Simulation summary

Compound & System & Theory & Remark & Stable charge state with the Fermi level at the VBM of monoclinic HfO₂ [e] & Charge state of lowest formation energy, Fermi level at the CBM of monoclinic HfO₂ [e] \\
\hline
O vacancy with 2 N in place of 2 O beside it near the interface of monoclinic HfO2(001) on amorphous SiO2 & distance to interface 1 = 0.7 Å, in m-HfO₂ & HISS & one site in one model; shallow levels aren't counted; involves a charge at which two N have bonded as N2 or its anion; the defect moves or rebonds away from this site; a nearby site is lower; a lower state of another sort isn't counted; includes a wider rearrangement of the stack; a more oxidized form may be more stable & 6 & -2 \\